DFT results

HSE06 predicts that zircon-type samarium chromate(V) has a magnetic moment of 1.00 μB per atom.

HSE06 gives the (11-20) surface of YZrP2 [R-3m] (13.3 Å film) (remark: doubtful: it includes the strain energy of another functional's geometry) a surface energy σ of 1.59 J/m2.

WC predicts that the (010) surface of Ca6S5 [C2/m] (17.9 Å film) has an EA of 2.65 eV.

r²SCAN predicts that Ba₂GaSnP [P1̄] has an a-axis lattice constant of 4.600 angstrom, a unit-cell edge length b of 7.908 angstrom and a c of 10.12 angstrom.